Simulation summary

According to r²SCAN, tetragonal Ag2ZnSiTe4 (space group I-4) has a formation energy of -0.23 eV per atom.

At the GGA-PBEsol level, LaLuTa2O8 (space group C2) shows a longitudinal speed of sound in a polycrystal of 5.296 km/s, a transverse speed of sound in a polycrystal of 2.783 km/s and an elastic Debye temperature of 398.1 K.

According to HSE, tetragonal BiSeO (space group I4/mmm) (4 GPa) has a change in volume of -4.524 %.

According to GGA-PBEsol, HgIn4Bi4Se (space group R3m) has a lowest optical phonon at the zone centre (negative if imaginary) of 15.99 cm⁻¹.

According to MS1, tetragonal La2O2Se (space group I4/mmm) (+1% equibiaxial strain in (001)) has an energy relative to the unstrained cell of 2.084 meV/atom and a mean in-plane stress, positive in tension of 1.744 GPa.

According to r²SCAN, tetragonal Mg2Sc2Zr (space group I4/mmm) has a density of states within about 0.2 eV of the Fermi level of 0.782 states/eV per atom, a Drude plasma energy (mean over directions) of 3.358 eV, a Drude plasma energy (in the basal plane) of 3.872 eV, a Drude plasma energy (along c) of 1.961 eV, a resistivity times mean free path, ρλ (mean over directions) of 17.13 10⁻¹⁶ Ω m² and a resistivity times mean free path, ρλ (in the basal plane) of 13.26 10⁻¹⁶ Ω m².

At the rSCAN level, Ba2RuTlO6 (space group Fm-3m) (remark: not the ground state) shows a largest spin moment on one atom of 2.029 μB.

According to GGA-PBEsol, tetragonal HfAlC2 (space group P4/mmm) has a volume of 11.2 Å³ per atom.

According to HSEsol, monoclinic Al7Sn3 (space group C2/m) has a calculated band gap of 0.00 eV.

According to r²SCAN, orthorhombic Ni2Al (space group Cmc21) has a density of 6.869 g/cm³, a mean distance to the nearest neighbour of 2.437 Å, a lattice constant a of 2.586 Å, a lattice constant b of 8.119 Å, a lattice constant c of 6.650 Å and a mean distance from the Ni site to its first shell of neighbours of 2.506 Å.

According to HSE, La2MnCoSi6 (space group Amm2) (-0.75% biaxial strain in the (001) plane) has a volume of 16.7 Å³ per atom.

At the Stillinger-Weber (force field) level, tetragonal Hg5Zn2Se7 (space group I-4m2) shows an elastic constant C44 of 22.77 GPa, a Poisson's ratio (Hill average) of 0.335, a longitudinal speed of sound in a polycrystal of 3.306 km/s, a transverse speed of sound in a polycrystal of 1.646 km/s and an elastic Debye temperature of 184.4 K.